We ran DFT-PBE on RuC$_{2}$ [Pmmn, #59] and found that its density of states within about 0.4 eV of the Fermi level is 0.611 states/eV per atom, its highest zone-centre vibration of the computed cell is 1480 cm⁻¹, its Drude plasma energy (mean over directions) is 4.756 eV and its resistivity times mean free path, ρλ (mean over directions) is 8.454 10⁻¹⁶ Ω m². When Ta3V3B8 [Cm] (-3.6% biaxial strain in the (001) plane, other dimensions held) is calculated with DFT-PBEsol, the density of states within about 0.4 eV of the Fermi level is 0.323 states/eV per atom, the energy relative to the unstrained cell is 62.68 meV/atom and the mean in-plane stress, positive in tension is -32.17 GPa.